First-principles data

Formula; Symmetry; System; Method; Bader charge on Ce for defect charge state q = +1 [e]; Bader charge on Ce for defect charge state q = -1 [e]
Aurivillius-phase Ta2Bi2SrO9; Cmc21; Ce_Ta defect; DFT-r2SCAN; 2.38; 2.38